Calculated properties

DFT (PBEsol) gives CuGaI₄ (I4̄) (+2.25% biaxial strain parallel to (001), zero out-of-plane strain) a computed bandgap energy of 1.76 eV.
DFT (PBEsol) gives BaCd₂P₂ (P3̄m1) a second-order elastic constant C33 of 101.4 GPa, a second-order elastic constant C44 of 33.56 GPa, a VRH Poisson's ratio of 0.246, a polycrystalline longitudinal elastic wave velocity vl of 4.359 km s⁻¹, a polycrystalline shear wave velocity of 2.529 km s⁻¹ and a Debye temperature derived from elastic moduli of 285.9 K.
revPBE+D3(BJ)-ATM gives ScAsO4 (I-4) (remark: without LO-TO splitting) a highest Γ-point phonon frequency of 883 1/cm.
DFT-LDA predicts that ScTaO4 (P-4m2) has a V/N of 10.1 Å³ per atom.